formula; space group; system; functional; result
chalcopyrite cadmium germanium diarsenide; -; +1.2% shear strain between [001] and [110]; PET-OMAD-S (machine-learned potential); "strain energy per atom 0.395 meV/atom; shear stress σ_s 0.413 GPa"
Cd3HgZn2Te6; Cm; +2% biaxial strain in the (100) plane; GGA-PBEsol; "strain energy per atom 3.593 meV/atom; average in-plane stress (σ_xx + σ_yy)/2 (tensile > 0) 0.884 GPa"